First-principles data

the reaction CH3CNHCH2* → CH3CNCH2* + H* on Ni-terminated δ-Ni2Si(100) (axes b < a < c) by RPBE//rev-vdW-DF2 -> forward barrier E_a,fwd, referenced to the adsorbed reactant 1.43 eV
surface reaction CH2CHCC_ads → CHCHCC_ads + H_ads on single-crystal Cu(111) by optB88-vdW//rev-vdW-DF2 (remark: the same calculation in rev-vdW-DF2 missed its lab check) -> forward barrier E_a,fwd, referenced to the adsorbed reactant 1.41 eV
CH3CHO_ad → CH3CO_ad + H_ad on IrSi (011) (Si-terminated, axes b < a < c) by rev-vdW-DF2 (remark: this method missed its lab check) -> forward barrier E_a,fwd, referenced to the adsorbed reactant 0.55 eV, apparent activation barrier, referenced to the gas-phase reactant -1.12 eV
CH3CH(CH3)N_ads → CH3C(CH3)N_ads + H_ads on silicon-terminated NiSi2(111) by optB88-vdW//rev-vdW-DF2 (remark: the same calculation in rev-vdW-DF2 missed its lab check) -> forward barrier E_a,fwd, referenced to the adsorbed reactant 0.59 eV
Ir(CH2CHCH2)(ads) → Ir(ads) + CH2CHCH2(ads) on Ir(211) by optB88-vdW//rev-vdW-DF2 (remark: the same calculation in rev-vdW-DF2 missed its lab check) -> forward barrier E_a,fwd, referenced to the adsorbed reactant 1.07 eV
reaction TiCpCl2* → TiCpCl* + Cl* on Si-terminated C54-TiSi2(111) by rev-vdW-DF2 (remark: this method missed its lab check) -> forward barrier E_a,fwd, referenced to the adsorbed reactant 0.18 eV
the reaction Mo(CO)2(NO)* → Mo(CO)(NO)* + CO* on Mo(110) by r²SCAN+rVV10//rev-vdW-DF2 (remark: the same calculation in rev-vdW-DF2 missed its lab check; the barrier may be far too high, as the path may not begin at the reactant's lowest pose) -> forward barrier E_a,fwd, referenced to the adsorbed reactant 0.53 eV
the reaction AlH(CH3)2* → AlH(CH3)* + CH3* on Al-terminated θ-CuAl2(001) precovered with 21.9 Cu per nm², 1.46 nm² cell by r²SCAN+rVV10//rev-vdW-DF2 (remark: the same calculation in rev-vdW-DF2 missed its lab check on clean surfaces' barriers; the surface itself rearranges; the layer rearranges into a lower form than its reference; it may split as it lands; the layer has a lower arrangement that the search missed; counts from the reactant's rearranged layer; the top may be too high, as its layer is in a higher form than the reactant's; the layer is metastable) -> forward barrier E_a,fwd, referenced to the adsorbed reactant 0.32 eV
surface reaction CHC(CF3)O_ads → CC(CF3)O_ads + H_ads on single-crystal Ru(0001) by RPBE//rev-vdW-DF2 -> forward barrier E_a,fwd, referenced to the adsorbed reactant 0.50 eV
reaction cyclo[C(CH3)(SiH3)CHCHCHCH]* → (MeCp)* + SiH3* on Sc/Si-terminated ScSi(010) (axes c < a < b) by rev-vdW-DF2 (remark: this method missed its lab check; the program warned about an electronic state; it probably has a faster way to split) -> forward barrier E_a,fwd, referenced to the adsorbed reactant 0.44 eV, apparent activation barrier, referenced to the gas-phase reactant -1.67 eV
the reaction SiH3F* → SiH2F* + H* on Si-terminated tetragonal WSi2(112) by RPBE//rev-vdW-DF2 -> forward barrier E_a,fwd, referenced to the adsorbed reactant 0.36 eV, apparent activation barrier, referenced to the gas-phase reactant 0.45 eV
SiHBr2_ads → SiHBr_ads + Br_ads on silicon-terminated Mo3Si(110) by optB88-vdW//rev-vdW-DF2 (remark: the same calculation in rev-vdW-DF2 missed its lab check) -> forward barrier E_a,fwd, referenced to the adsorbed reactant 0.23 eV
acac ligand loss from AlH2(acac)* to give AlH2* and acac* on NiAl(110) with Al/Ni termination, acac: acetylacetonate by RPBE//rev-vdW-DF2 -> forward barrier E_a,fwd, referenced to the adsorbed reactant 1.83 eV, apparent activation barrier, referenced to the gas-phase reactant 0.79 eV
surface reaction CHCHCHC_ads → CCHCHC_ads + H_ads on single-crystal Rh(111) by optB88-vdW//rev-vdW-DF2 (remark: the same calculation in rev-vdW-DF2 missed its lab check) -> forward barrier E_a,fwd, referenced to the adsorbed reactant 0.38 eV
surface reaction CH3Cl_ads → CH3_ads + Cl_ads on single-crystal W(110) by rev-vdW-DF2 (remark: this method missed its lab check; a structure isn't fully relaxed) -> forward barrier E_a,fwd, referenced to the adsorbed reactant 0.34 eV, apparent activation barrier, referenced to the gas-phase reactant -0.32 eV
the reaction iPr-amd* → CH3CH(CH3)NCCH3* + CH3CH(CH3)N* on Si-terminated CoSi2(111), iPr-amd: N,N'-diisopropylacetamidinate by optB88-vdW//rev-vdW-DF2 (remark: the same calculation in rev-vdW-DF2 missed its lab check) -> forward barrier E_a,fwd, referenced to the adsorbed reactant 0.92 eV
O loss from MoOI2* to give MoI2* and O* on the Si-terminated (10-11) facet of hexagonal-phase MoSi2 by RPBE//rev-vdW-DF2 -> forward barrier E_a,fwd, referenced to the adsorbed reactant 0.70 eV
reaction Ti(N(CH3)2)2(NH)Cl* → Ti(N(CH3)2)2NCl* + H* on N/Ti-terminated TiN(100) by optB88-vdW//rev-vdW-DF2 (remark: the same calculation in rev-vdW-DF2 missed its lab check) -> forward barrier E_a,fwd, referenced to the adsorbed reactant 1.65 eV
reaction Ti(C2H5)CpCl2* → TiCpCl2* + C2H5* on Al-terminated Al3Ti(110) by r²SCAN+rVV10//rev-vdW-DF2 (remark: the same calculation in rev-vdW-DF2 missed its lab check; a bond is so stretched that an adsorbate may be little more than its pieces; may include the slab's own magnetism; the barrier may be far too high, as the path may not begin at the reactant's lowest pose) -> forward barrier E_a,fwd, referenced to the adsorbed reactant 0.76 eV
elementary step CHNH2(ad) → NH2(ad) + CH(ad) on HfSi(210) terminated by Si atoms (axis order b < c < a) by rev-vdW-DF2 (remark: this method missed its lab check) -> forward barrier E_a,fwd, referenced to the adsorbed reactant 0.91 eV
transformation of surface-bound MoO(NH2) into surface-bound Mo(NH)(OH) on the Mo/N-terminated (001) facet of β-phase Mo2N by r²SCAN+rVV10//rev-vdW-DF2 (remark: the same calculation in rev-vdW-DF2 missed its lab check; a much lower path may exist) -> forward barrier E_a,fwd, referenced to the adsorbed reactant 2.57 eV
dissociation step *Al(C2H5)2I → *Al(C2H5)I + *C2H5 on the (111) facet of Al3Sc terminated by both Al and Sc by rev-vdW-DF2 (remark: this method missed its lab check; an adsorbate has partly split) -> forward barrier E_a,fwd, referenced to the adsorbed reactant 0.69 eV
SiClF2_ads → SiClF_ads + F_ads on silicon-terminated Mo5Si3(110) by optB88-vdW//rev-vdW-DF2 (remark: the same calculation in rev-vdW-DF2 missed its lab check) -> forward barrier E_a,fwd, referenced to the adsorbed reactant 0.61 eV
reaction Al(CH3CH(CH2)CH3)(acac)* → Al(CH3CH(CH2)CH3)* + acac* on Al-terminated RuAl(100), acac: acetylacetonate by r²SCAN+rVV10//rev-vdW-DF2 (remark: the same calculation in rev-vdW-DF2 missed its lab check; DFT didn't follow the whole path) -> forward barrier E_a,fwd, referenced to the adsorbed reactant 2.50 eV
Ta(NH3)Br2* dissociation into TaBr2* + NH3* on the nitrogen-terminated (10-11) surface of ε-TaN by r²SCAN+rVV10//rev-vdW-DF2 (remark: the same calculation in rev-vdW-DF2 missed its lab check) -> forward barrier E_a,fwd, referenced to the adsorbed reactant 0.56 eV
the reaction SiI3* → SiI2* + I* on Ru/Si-terminated CsCl-type RuSi(110) by RPBE//rev-vdW-DF2 -> forward barrier E_a,fwd, referenced to the adsorbed reactant 0.48 eV
the reaction Hacac* → acac* + H* on Pt(111), Hacac: acetylacetone (enol), acac: acetylacetonate by rev-vdW-DF2 (remark: this method missed its lab check) -> forward barrier E_a,fwd, referenced to the adsorbed reactant 0.65 eV, apparent activation barrier, referenced to the gas-phase reactant -0.57 eV
the reaction CHCHCH* → C2H2* + CH* on Ni(111) by r²SCAN+rVV10//rev-vdW-DF2 (remark: the same calculation in rev-vdW-DF2 missed its lab check; the saddle has no imaginary mode on a rigid slab; the barrier may be too low, as DFT didn't follow the whole path) -> forward barrier E_a,fwd, referenced to the adsorbed reactant 0.81 eV
the reaction cyclo[C(CH2CH3)(SiH)CHCHCHCH]* → (EtCp)* + SiH* on Ni/Si-terminated NiSi(010) (axes b < a < c) by RPBE//rev-vdW-DF2 -> forward barrier E_a,fwd, referenced to the adsorbed reactant 0.75 eV
CH3CHC_ads → CH2CHC_ads + H_ads on aluminum-terminated Al3Ta(110) by r²SCAN+rVV10//rev-vdW-DF2 (remark: the same calculation in rev-vdW-DF2 missed its lab check) -> forward barrier E_a,fwd, referenced to the adsorbed reactant 1.55 eV
the reaction Hf(N(CH3)2)2(NH2)* → Hf(HN(CH3)2)(N(CH3)2)(NH)* on Hf/N-terminated HfN(100) by rev-vdW-DF2 (remark: this method missed its lab check; the program warned about an electronic state) -> forward barrier E_a,fwd, referenced to the adsorbed reactant 1.14 eV
reaction Ir(Me-amd)(CO)2* → Ir(Me-amd)(CO)* + CO* on Al/Ir-terminated IrAl(110), Me-amd: N,N'-dimethylacetamidinate by r²SCAN+rVV10//rev-vdW-DF2 (remark: the same calculation in rev-vdW-DF2 missed its lab check) -> forward barrier E_a,fwd, referenced to the adsorbed reactant 0.37 eV, apparent activation barrier, referenced to the gas-phase reactant -3.11 eV